First-principles data

hexagonal MoRe3C2 (P-6m2) was studied in DFT (r2SCAN), where its magnetic moment equals 0.00 μB per atom.

orthorhombic Fe13Ga3 (Amm2) was studied in DFT (r2SCAN), where its magnetic moment equals 2.11 μB per atom.

ZnBe2V2O8 (P-3) was studied in DFT (r2SCAN), where its magnetic moment equals 0.00 μB per atom.

Within r2SCAN+rVV10, orthorhombic AgMg2InS4 (Cmmm) is found to have a magnetic moment of 0.00 μB per atom.

Tm11S15 (C2/m) was studied in DFT (r2SCAN) (remark: 4f moments left out), where its magnetic moment equals 0.00 μB per atom.

orthorhombic Pt2GeP2S (Pca21) was studied in hybrid DFT (HSE06), where its magnetic moment equals 0.00 μB per atom.

Within DFT (r2SCAN), rhombohedral Li2MgGa (R-3m) is found to have a magnetic moment of 0.00 μB per atom.

Within r2SCAN+rVV10, half-Heusler MgNiBi (F-43m) is found to have a magnetic moment of 0.00 μB per atom.

Within DFT (r2SCAN), orthorhombic Tb3ZrS6 (Pnnm) (remark: 4f moments left out) is found to have a magnetic moment of 0.00 μB per atom.

Within hybrid DFT (HSE06), Pb4CuSe4Br (P3m1) is found to have a magnetic moment of 0.00 μB per atom.

monoclinic In3AsS3 (Cm) was studied in r2SCAN+rVV10, where its magnetic moment equals 0.00 μB per atom.

Within DFT (r2SCAN), rhombohedral La2Ni2Te (R-3m) is found to have a magnetic moment of 0.00 μB per atom.

Within DFT (r2SCAN), Y3Zn2Al2Si4P (R3m) is found to have a magnetic moment of 0.00 μB per atom.

Within DFT (r2SCAN), tetragonal CsZnAlAs2 (I-4m2) is found to have a magnetic moment of 0.00 μB per atom.

Within rev-vdW-DF2, trigonal As2Te (P-3m1) is found to have a magnetic moment of 0.00 μB per atom.

tetragonal Cu2WO4 (I41/a) was studied in DFT (r2SCAN), where its magnetic moment equals 0.00 μB per atom.

orthorhombic VP2O7 (Fdd2) was studied in r2SCAN+U, where its magnetic moment equals 0.00 μB per atom.

cubic Yb2FeH6 (Fm-3m) was studied in DFT (r2SCAN), where its magnetic moment equals 0.00 μB per atom.

Within DFT (r2SCAN), Ti3B2C2 (R-3m) is found to have a magnetic moment of 0.00 μB per atom.

Within r2SCAN+rVV10, trigonal Mo2SiSe2S4 (P-3m1) is found to have a magnetic moment of 0.00 μB per atom.

Within r2SCAN+U, triclinic CaFeSb4O12 (P-1) is found to have a magnetic moment of 0.00 μB per atom.

tetragonal La3AlCO4 (P4/nmm) was studied in DFT (r2SCAN), where its magnetic moment equals 0.00 μB per atom.

orthorhombic Sb2SiO5 (Cmc21) was studied in DFT (r2SCAN), where its magnetic moment equals 0.00 μB per atom.

monoclinic BaSr2Nb4O8Te (P21/m) was studied in DFT (PBEsol), where its magnetic moment equals 0.00 μB per atom.

monoclinic BeB10C4 (C2) was studied in r2SCAN+rVV10, where its magnetic moment equals 0.00 μB per atom.

orthorhombic Ti3O2N2 (Cmmm) was studied in DFT (r2SCAN), where its magnetic moment equals 0.00 μB per atom.

Within DFT (r2SCAN), orthorhombic ErCoB4 (Pbam) (remark: 4f moments left out) is found to have a magnetic moment of 0.00 μB per atom.

Within HSEsol, ZnAl3As3Se (Pmn21) is found to have a magnetic moment of 0.00 μB per atom.

Within hybrid DFT (HSE06), CdAlAsTe (P3m1) is found to have a magnetic moment of 0.00 μB per atom.

rhombohedral Zr2BeBN (R3m) was studied in DFT (r2SCAN), where its magnetic moment equals 0.00 μB per atom.

La4OsCI2 (P-3m1) was studied in DFT (r2SCAN), where its magnetic moment equals 0.00 μB per atom.

trigonal Ba3Ti3O6(BO3)2 (P31m) was studied in DFT (r2SCAN), where its magnetic moment equals 0.00 μB per atom.